Computed values

formula; space group; functional; result
Dy2LaRb3Te6; C2/m; r2SCAN+rVV10; "electron density of states mass 1.4 m_e; effective density of conduction states at 300 K 4e+19 per cm³; distance to the next conduction band 0.17 eV; hole mass 0.61 m_e; hole density of states mass 1.1 m_e; effective density of valence states at 300 K 3.1e+19 per cm³"
La6AmO12; R-3; r2SCAN; "electron density of states mass 20 m_e; effective density of conduction states at 300 K 2.3e+21 per cm³; distance to the next conduction band of its spin 1.08 eV; hole density of states mass 23 m_e; effective density of valence states at 300 K 2.8e+21 per cm³; distance to the next valence band of its spin 0.00 eV"
C10H10Br2Cl4CoN2; P-1; r2SCAN+rVV10; "electron density of states mass 4.6 m_e; effective density of conduction states at 300 K 2.5e+20 per cm³; distance to the next conduction band of its spin 0.18 eV; distance to the conduction bottom of the other spin 0.02 eV; hole density of states mass 14 m_e; effective density of valence states at 300 K 1.3e+21 per cm³"
RbYP4O12; P21/c; r2SCAN; "electron density of states mass 0.55 m_e; effective density of conduction states at 300 K 1e+19 per cm³; distance to the next conduction band 0.54 eV; hole mass 36 m_e; hole density of states mass 19 m_e; effective density of valence states at 300 K 2.1e+21 per cm³"
Cr2AcNaO8; I-4m2; r2SCAN; "electron density of states mass 1.5 m_e; effective density of conduction states at 300 K 4.4e+19 per cm³; distance to the next conduction band 0.31 eV; hole mass 5.5 m_e; hole density of states mass 8.1 m_e; effective density of valence states at 300 K 5.8e+20 per cm³"
RuRb2Cs2O4; C2/m; r2SCAN; "electron density of states mass 7.8 m_e; effective density of conduction states at 300 K 5.4e+20 per cm³; distance to the next conduction band of its spin 0.67 eV; hole mass 20 m_e; hole density of states mass 12 m_e; effective density of valence states at 300 K 1.1e+21 per cm³"
Cu2Ba3Cs2Sb2S10; C2/m; r2SCAN+rVV10; "electron density of states mass 4.2 m_e; effective density of conduction states at 300 K 2.2e+20 per cm³; distance to the next conduction band 0.06 eV; hole mass 3.5 m_e; hole density of states mass 5.5 m_e; effective density of valence states at 300 K 3.3e+20 per cm³"
K4BiNp3O12; C2/m; r2SCAN; "electron density of states mass 5.6 m_e; effective density of conduction states at 300 K 3.3e+20 per cm³; distance to the next conduction band of its spin 0.00 eV; hole mass 13 m_e; hole density of states mass 8.2 m_e; effective density of valence states at 300 K 5.9e+20 per cm³"
Co2VYSb2; Pmn2_1; r2SCAN; "electron density of states mass 3.9 m_e; effective density of conduction states at 300 K 1.9e+20 per cm³; distance to the next conduction band 0.00 eV; hole mass 2.6 m_e; hole density of states mass 5.2 m_e; effective density of valence states at 300 K 3e+20 per cm³"
GdI2Cl; C2/m; r2SCAN+rVV10; "electron density of states mass 40 m_e; effective density of conduction states at 300 K 6.4e+21 per cm³; distance to the next conduction band of its spin 0.02 eV; hole mass 1.3 m_e; hole mass within layers 1.6 m_e; hole density of states mass 1.4 m_e"
C6H18Cl3InO3S3; P-1; r2SCAN+rVV10; "electron density of states mass 6.4 m_e; effective density of conduction states at 300 K 4e+20 per cm³; distance to the next conduction band 0.01 eV; hole mass 6.5 m_e; hole density of states mass 9.1 m_e; effective density of valence states at 300 K 6.9e+20 per cm³"
RbEuMo2O8; P4/nnc; r2SCAN; "electron density of states mass 2.8 m_e; effective density of conduction states at 300 K 1.1e+20 per cm³; distance to the next conduction band of its spin 0.03 eV; distance to the conduction bottom of the other spin 3.40 eV; hole mass 6.2 m_e; hole density of states mass 6.7 m_e"
Cr2Na2SiSe6; C2/m; r2SCAN; "electron density of states mass 3.0 m_e; effective density of conduction states at 300 K 1.3e+20 per cm³; distance to the next conduction band of its spin 0.00 eV; hole mass 0.84 m_e; hole density of states mass 2.1 m_e; effective density of valence states at 300 K 7.6e+19 per cm³"
Sr6CaSnB6O18; R-3; r2SCAN; "electron density of states mass 0.68 m_e; effective density of conduction states at 300 K 1.4e+19 per cm³; distance to the next conduction band 1.71 eV; hole mass 19 m_e; hole density of states mass 21 m_e; effective density of valence states at 300 K 2.4e+21 per cm³"
RhSrH5; Pbcm; r2SCAN; "electron density of states mass 4.3 m_e; effective density of conduction states at 300 K 2.2e+20 per cm³; distance to the next conduction band 0.00 eV; hole mass 0.85 m_e; hole density of states mass 2.1 m_e; effective density of valence states at 300 K 7.6e+19 per cm³"
PaCs2IBr5; I4mm; r2SCAN+rVV10; "electron density of states mass 19 m_e; effective density of conduction states at 300 K 2.1e+21 per cm³; distance to the next conduction band of its spin 0.00 eV; hole density of states mass 22 m_e; effective density of valence states at 300 K 2.6e+21 per cm³; distance to the next valence band of its spin 1.92 eV"
La2Cu2O5; Pbam; r2SCAN; "electron density of states mass 2.9 m_e; effective density of conduction states at 300 K 1.2e+20 per cm³; distance to the next conduction band of its spin 0.00 eV; hole mass 2.8 m_e; hole density of states mass 6.3 m_e; effective density of valence states at 300 K 4e+20 per cm³"
Mg2Na2KH7; I4/mmm; r2SCAN+rVV10; "electron density of states mass 1.2 m_e; effective density of conduction states at 300 K 3.4e+19 per cm³; distance to the next conduction band 0.47 eV; hole mass 1.2 m_e; hole density of states mass 3.7 m_e; effective density of valence states at 300 K 1.8e+20 per cm³"
Au2Se; Pn-3m; r2SCAN+rVV10; "electron density of states mass 0.33 m_e; effective density of conduction states at 300 K 4.8e+18 per cm³; distance to the next conduction band 0.58 eV; hole mass 2.1 m_e; hole density of states mass 6.6 m_e; effective density of valence states at 300 K 4.2e+20 per cm³"
KNa2PuCl6; R3; r2SCAN+rVV10; "electron density of states mass 24 m_e; effective density of conduction states at 300 K 2.9e+21 per cm³; distance to the next conduction band of its spin 0.02 eV; distance to the conduction bottom of the other spin 1.65 eV; hole density of states mass 26 m_e; effective density of valence states at 300 K 3.3e+21 per cm³"
(NH3)2·H2O; P2_1/c; r2SCAN+rVV10; "electron density of states mass 0.50 m_e; effective density of conduction states at 300 K 8.9e+18 per cm³; distance to the next conduction band 2.12 eV; hole mass 4.1 m_e; hole density of states mass 8.7 m_e; effective density of valence states at 300 K 6.5e+20 per cm³"
Ra2Ca2Bi2O; I4/mmm; r2SCAN+rVV10; "electron density of states mass 0.28 m_e; effective density of conduction states at 300 K 3.8e+18 per cm³; distance to the next conduction band 0.90 eV; hole mass 0.27 m_e; hole density of states mass 0.69 m_e; effective density of valence states at 300 K 1.4e+19 per cm³"
C14H15BrN2O4; P2_1; r2SCAN+rVV10; "electron density of states mass 4.4 m_e; effective density of conduction states at 300 K 2.3e+20 per cm³; distance to the next conduction band 0.00 eV; hole mass 8.0 m_e; hole density of states mass 6.5 m_e; effective density of valence states at 300 K 4.2e+20 per cm³"
TiCl3; P3_1; r2SCAN+U+rVV10; "electron density of states mass 14 m_e; effective density of conduction states at 300 K 1.3e+21 per cm³; distance to the next conduction band of its spin 0.00 eV; distance to the conduction bottom of the other spin 0.00 eV; hole density of states mass 24 m_e; effective density of valence states at 300 K 3e+21 per cm³"
Au2SrO2; I4_1/amd; r2SCAN; "electron density of states mass 0.22 m_e; effective density of conduction states at 300 K 2.6e+18 per cm³; distance to the next conduction band 0.17 eV; hole mass 1.1 m_e; hole density of states mass 1.8 m_e; effective density of valence states at 300 K 5.9e+19 per cm³"
Rb2FrSb; Fm-3m; r2SCAN+rVV10; "electron density of states mass 0.14 m_e; effective density of conduction states at 300 K 1.3e+18 per cm³; distance to the next conduction band 0.91 eV; hole mass 1.0 m_e; hole density of states mass 5.5 m_e; effective density of valence states at 300 K 3.2e+20 per cm³"
RbKCdBr4; P21/m; r2SCAN+rVV10; "electron density of states mass 0.43 m_e; effective density of conduction states at 300 K 7.1e+18 per cm³; distance to the next conduction band 0.98 eV; hole mass 1.2 m_e; hole density of states mass 3.6 m_e; effective density of valence states at 300 K 1.7e+20 per cm³"
EuLiB3S6; Cc; r2SCAN; "electron density of states mass 4.3 m_e; effective density of conduction states at 300 K 2.2e+20 per cm³; distance to the next conduction band of its spin 0.04 eV; distance to the conduction bottom of the other spin 0.09 eV; hole density of states mass 32 m_e; effective density of valence states at 300 K 4.6e+21 per cm³"
CuC2O4·3H2O; Pcca; r2SCAN+rVV10; "electron density of states mass 22 m_e; effective density of conduction states at 300 K 2.6e+21 per cm³; distance to the next conduction band of its spin 0.00 eV; hole mass 46 m_e; hole density of states mass 23 m_e; effective density of valence states at 300 K 2.7e+21 per cm³"
C5H4BrCl2CuN; C2/c; r2SCAN+rVV10; "electron density of states mass 20 m_e; effective density of conduction states at 300 K 2.2e+21 per cm³; distance to the next conduction band of its spin 0.00 eV; hole density of states mass 17 m_e; effective density of valence states at 300 K 1.8e+21 per cm³; distance to the next valence band of its spin 0.10 eV"
Rb2KMoF6; Fm-3m; r2SCAN+U; "electron density of states mass 0.33 m_e; effective density of conduction states at 300 K 4.8e+18 per cm³; distance to the next conduction band of its spin 1.47 eV; distance to the conduction bottom of the other spin 0.17 eV; hole mass 22 m_e; hole density of states mass 25 m_e"
AmNaPO4; P3m1; r2SCAN; "electron density of states mass 0.26 m_e; effective density of conduction states at 300 K 3.4e+18 per cm³; distance to the next conduction band of its spin 1.67 eV; distance to the conduction bottom of the other spin 0.57 eV; hole mass 48 m_e; hole density of states mass 27 m_e"